Calculated properties

Q: What does r2SCAN+D3(BJ)-ATM+SOC give for the (11-20) surface of Na2ThF6 [P-31m] (11.3 Å film)?
A: The IP is 8.47 eV.

Task: estimate the PBEsol result for a slab cut parallel to the (100) plane of KGeF3 (ca. 14 Å thick, in the ordered crystal's own setting, outermost K sites occupied by Cs).
Answer: IP 4.53 eV